We ran SevenNet-l3i5 (machine-learned potential) on Y2LaInO in #123 and found that its C44 is 24.22 GPa, its VRH Poisson's ratio is 0.348, its isotropic aggregate V_P is 4.402 km s⁻¹, its polycrystalline shear wave velocity is 2.127 km s⁻¹ and its Θ_D (elastic) is 248.6 K.
We ran DFT-r2SCAN on In3GaAsPSb2 in #8 (-0.5% (001) biaxial strain) and found that its E_strain is 0.431 meV/atom and its mean in-plane stress (negative in compression) is -0.474 GPa.
We ran DFT (LDA) on TiAl3-type VPd3 (+4.5% shear deformation between [100] and [001]) and found that its density of states N(E) averaged over approximately E_F ± 0.2 eV is 0.862 states/eV per atom, its average band velocity magnitude at E_F is 2.842 10⁵ m/s, its maximum local spin moment is 0.000 μ_B, its E_strain is 11.52 meV/atom and its τ is 5.983 GPa.
When CaLaPdAu in Amm2 is calculated with DFT-r2SCAN, the dimensionless electron–phonon coupling λ_el-ph is 0.360 and the 300 K electron mean free path is 6.368 nm.